First-principles data

| formula | system | method | remark | length of the defect's shortest C-C bond [Å] |
|---|---|---|---|---|
| cubic diamond (C) | carbon self-interstitial (C(i)), charge -2, Cs symmetry | HSE06 at r2SCAN's lattice | the structure may be metastable in r2SCAN | 1.334 |